formula & system & method & remark & ferroelectric modulation of the electron barrier height (polarisation away from minus towards the electrode) [eV] \\
\hline
short-circuited TiN(111)/Pca2_1-Hf$_{0.5}$Zr$_{0.5}$O$_2$(001)/TiN(111) heterostructure with each electrode terminated by its Ti plane & 8 cation planes thick, ordered alloy, rock-salt TiN strained to fit the film, abrupt single-domain model, polarization counted from cubic fluorite, with 1 O added for each outermost cation at its top interface, at the bottom electrode & PBEsol on r2SCAN+rVV10 geometries & the same calculation in r2SCAN+rVV10 missed its lab check; a band edge is near the Fermi level in r2SCAN+rVV10, so carriers may spill into the film; electrons in the film probably pin an interface's barrier; includes any change in the interface's bonding & 0.42 \\